Q: What does HSE06 on r2SCAN geometries give for an In atom (bonded to 5 O at 2.05 to 2.59 Å) in a-InGaZnO<sub>4</sub> (low density, 5.53 g/cc) (undefected host, quenched structure no. 8) (remark: such values missed their lab check, which had only other elements; a learned potential made the glass; the sign means little, as η is near 1)?
A: The ¹¹⁵In quadrupolar coupling constant C_Q is -295 MHz.